Calculated properties

Task: estimate the PBEsol+DMFT result for BaSrCo4P8 (P4/mmm) (at 12 GPa).
Answer: maximum long-time d-shell magnetic moment in the paramagnetic phase 0.141 μ_B, instantaneous d-shell moment (maximum over sites) 1.324 μ_B and effective mass enhancement 1.225

Task: estimate the PBEsol+DMFT result for CuGa4MnSe8 (R3m) (on the lattice of CuIn4MnSe8).
Answer: maximum long-time d-shell magnetic moment in the paramagnetic phase 4.222 μ_B and instantaneous d-shell moment (maximum over sites) 4.305 μ_B

Q: What does PBEsol+DMFT give for Pb2RuTaO6 (P4/mmm)?
A: The maximum long-time d-shell magnetic moment in the paramagnetic phase is 0.547 μ_B, the instantaneous d-shell moment (maximum over sites) is 1.348 μ_B and the effective mass enhancement is 1.818.

Q: What does PBEsol+DMFT give for CrPdNi2 (F222)?
A: The maximum long-time d-shell magnetic moment in the paramagnetic phase is 3.011 μ_B and the instantaneous d-shell moment (maximum over sites) is 3.425 μ_B.

Q: What does PBEsol+DMFT give for cubic perovskite TlNiF3 (Pm-3m) (+2% biaxial strain in the (110) plane)?
A: The maximum long-time d-shell magnetic moment in the paramagnetic phase is 1.939 μ_B and the instantaneous d-shell moment (maximum over sites) is 1.955 μ_B.

Q: What does PBEsol+DMFT give for CdSc2Ni (P4/mmm)?
A: The maximum long-time d-shell magnetic moment in the paramagnetic phase is 0.083 μ_B, the instantaneous d-shell moment (maximum over sites) is 1.019 μ_B and the effective mass enhancement is 1.103.

Q: What does PBEsol+DMFT give for MoFe3B4 (Pm)?
A: The maximum long-time d-shell magnetic moment in the paramagnetic phase is 1.238 μ_B, the instantaneous d-shell moment (maximum over sites) is 2.064 μ_B and the effective mass enhancement is 2.658.

Q: What does PBEsol+DMFT give for La5RuSe4 (I4/m)?
A: The maximum long-time d-shell magnetic moment in the paramagnetic phase is 0.075 μ_B, the instantaneous d-shell moment (maximum over sites) is 1.480 μ_B and the effective mass enhancement is 1.012.